Calculated properties

Task: estimate the DFT (PBEsol) result for a (1 1 0)-oriented surface of ZB InP (8.4 Å thin film).
Answer: calculated smallest direct gap 1.189 eV
As measured, bulk InP (sphalerite, F-43m) has a band gap of 1.35 eV (at Γ).